First-principles data

second transition state in the aqueous oxidation of the Si-Si bond of SiH3-SiH3 (a cluster model of silicon) by HO2⁻, 1 further explicit water, etchant at 1 mol/L, multistep oxidation; at this point: Si-O forms, Si-Si breaks and O-O breaks by B3LYP-D4/C-PCM -> Si-Si distance (bond to the leaving group) 2.473 Å, magnitude of the imaginary frequency 453 cm-1, Si-O distance (forming bond) 2.532 Å, angle between the forming bond and the bond to the leaving group 41 degrees
the second transition state in the aqueous oxidation of the Si-Si bond of Si(OH)3-Si(OH)3 (a cluster model of silicon) by peracetic acid, 3 further explicit waters, etchant at 1 mol/L, multistep oxidation; at this point: Si-O forms, Si-Si breaks, O-O breaks and H transfer by B3LYP-D4/C-PCM -> Si-Si distance (bond to the leaving group) 2.417 Å, magnitude of the imaginary frequency 370 cm-1